First-principles data

## amorphous HfO₂ with 6.7 OH/nm², reaction [C6H6N]* + Hf(OiPr)4 → OiPr* + [C6H6N]Hf(OiPr)3 (Hf(OiPr)4 = tetraisopropoxohafnium) at a full inhibitor layer of aniline (bound by aniline + OH* → C6H6N* + H2O; 4.2 per nm²), 1.19 nm² cell
rev-vdW-DF2//r2SCAN+rVV10 results
remark: not checked against measurements; one patch of a glass that a learned potential made
reaction energy from the separated reactants to the adsorbed products: -0.20 eV